According to MACE-MPA-0 (machine-learned potential), HfO$_8$Zr$_3$ [R-3m] has a shear modulus (VRH average) of 86.88 GPa, a Young's modulus (Voigt–Reuss–Hill average) of 232.0 GPa, an elastic stiffness coefficient c$_{11}$ of 347.7 GPa, an elastic stiffness coefficient c$_{12}$ of 148.5 GPa, an elastic stiffness coefficient c$_{13}$ of 206.6 GPa and an elastic stiffness coefficient c$_{33}$ of 292.6 GPa.
At the PBE+D3(BJ) level, Mo$_3$NbS$_4$Se$_4$ [Pm] shows a theoretical band gap E$_g$ of 0.00 eV.
At the PBEsol+U level, Cu$_3$In$_2$O$_6$Sc [C2/m] (+0.5% uniaxial strain along [010]) shows a m$_e$* of 0.48 mₑ.
At the PBE0+D3(BJ) level, LuO$_8$Ta$_2$Y [C2] (on the lattice of LaYTa2O8) shows a theoretical band gap E$_g$ of 6.42 eV.
According to r2SCAN, CdSSe$_3$Zn$_3$ [R3m] has a theoretical minimum direct band gap of 1.683 eV.
At the HSE06@PBE level, MgOSe [R3] (on the lattice of MgTeO) shows a theoretical band gap E$_g$ of 2.27 eV.
At the PBEsol level, LaNiZn [P-62m] shows a volume of 19.0 Å3/atom.
According to PBEsol, AgCoNi [P3m1] (-2.25% uniaxial strain along [0001]) (remark: doubtful) has a net spin moment of 0.00 μB/atom.